- MgHg₃S₄ [No. 215]: r2SCAN+rVV10 theoretical density 6.32 g cm⁻³, decomposition energy ΔEd (compound minus competing phases) 54 meV per atom, cohesion energy 2.60 eV per atom
- V2Te3 [C2/m]: r2SCAN+rVV10 theoretical density 6.56 g cm⁻³, decomposition energy ΔEd (compound minus competing phases) 37 meV per atom, cohesion energy 4.02 eV per atom, total density of states (TDOS) at EF 0.41 per eV per atom
- K11Zr24N36 [P-31m]: DFT-r2SCAN theoretical density 5.05 g cm⁻³, decomposition energy ΔEd (compound minus competing phases) 11 meV per atom, cohesion energy 6.03 eV per atom, total density of states (TDOS) at EF 0.23 per eV per atom
- MgAu₂HfO₄ [No. 15]: DFT-r2SCAN theoretical density 10.14 g cm⁻³, decomposition energy ΔEd (compound minus competing phases) 64 meV per atom, cohesion energy 5.43 eV per atom
- LaCuSi [No. 109]: DFT-r2SCAN theoretical density 5.97 g cm⁻³, decomposition energy ΔEd (compound minus competing phases) 22 meV per atom, cohesion energy 4.81 eV per atom, total density of states (TDOS) at EF 0.67 per eV per atom
- Ca₃Cu₁₂SnO₁₆ [No. 12]: DFT-HSE06 theoretical density 6.01 g cm⁻³, decomposition energy ΔEd (compound minus competing phases) 113 meV per atom
- Li₂RhSb [No. 216]: r2SCAN+rVV10 theoretical density 6.63 g cm⁻³, decomposition energy ΔEd (compound minus competing phases) 87 meV per atom, cohesion energy 3.55 eV per atom, total density of states (TDOS) at EF 0.44 per eV per atom
- Ir₇Be₄Si₃ [No. 166]: DFT-r2SCAN theoretical density 14.90 g cm⁻³, decomposition energy ΔEd (compound minus competing phases) 15 meV per atom, cohesion energy 6.38 eV per atom, total density of states (TDOS) at EF 0.08 per eV per atom